Simulation summary

Crystal  Space group  Theory  Result
HgBiOS  C2  MACE-MPA-0 (machine-learned potential)  modulus of rigidity (Hill average) 16.37 GPa; modulus of elasticity (Hill average) 40.90 GPa; ν_H 0.250; aggregate compressional wave velocity V_P 2.432 km/s; polycrystalline transverse sound velocity 1.405 km/s; Θ_D (elastic) 163.5 K
KCuC2  P4/mmm  MACE-MPA-0 (machine-learned potential)  modulus of rigidity (Hill average) 17.58 GPa; modulus of elasticity (Hill average) 45.93 GPa; elastic stiffness coefficient c11 41.80 GPa; elastic stiffness coefficient c12 21.40 GPa; elastic stiffness coefficient c13 1.94 GPa; elastic stiffness coefficient c33 314.6 GPa
ZrTiCuIn  P4mm, No. 99  MACE-MPA-0 (machine-learned potential)  modulus of rigidity (Hill average) 37.56 GPa; modulus of elasticity (Hill average) 99.57 GPa; elastic stiffness coefficient c11 131.4 GPa; elastic stiffness coefficient c12 68.17 GPa; elastic stiffness coefficient c13 85.80 GPa; elastic stiffness coefficient c33 113.5 GPa
TaTi₄Al₅  P4/mmm, No. 123  SevenNet-0 (machine-learned potential)  modulus of rigidity (Hill average) 27.42 GPa; modulus of elasticity (Hill average) 76.77 GPa; elastic stiffness coefficient c11 152.3 GPa; elastic stiffness coefficient c12 111.5 GPa; elastic stiffness coefficient c13 116.3 GPa; elastic stiffness coefficient c33 158.9 GPa